Crystal; System; Theory; Remark; Result
4H-carborundum; (Ga(Si)–O(i)) defect complex, 4H polytype, charge +1, Cs symmetry, local vibrational mode: the 3rd highest of 3, mainly a stretch of Si-O, in a phonon gap; HSE06 at r²SCAN's lattice; its lab check passed, but had no case like this; harmonic wavenumber 701 cm-1
CCHCHCHC(C)CC(ads) → CCHCHCHCC(ads) + C2(ads) on Mo(321); -; optB88-vdW//rev-vdW-DF2; the same calculation in rev-vdW-DF2 missed its lab check; activation barrier from the adsorbed reactant 0.35 eV
orthorhombic Pbcn Hf0.5Zr0.5O2; lattice-matched to the polar phase's (001) plane under -1% biaxial strain, own minimum-energy orientation, cation disorder from a single Hf16Zr16O64 SQS; PBEsol; not checked against measurements; "shortest edge of the pseudocubic cell 4.984 Å; middle edge of the pseudocubic cell 5.190 Å; longest edge of the pseudocubic cell 5.667 Å"
added oxygen atom in amorphous Ta50C25N25; mean over cells, at the highest saddle of the easiest endless path; r2SCAN; a learned potential made the glass; "distance from O to the nearest host atom 1.97 Å; coordination number of O 3"